HISS run on cubic PdSe₂ finished: mean density of states in a window of roughly ±0.4 eV centred on EF = 0.438 states/eV per atom
HISS run on SrCaPd6Ga (space group Cm) finished: mean density of states in a window of roughly ±0.4 eV centred on EF = 0.234 states/eV per atom, formation energy referenced to the C2/m phases of Ca₂Pd₆Ga and Sr₂Pd₆Ga = 2.619 meV/atom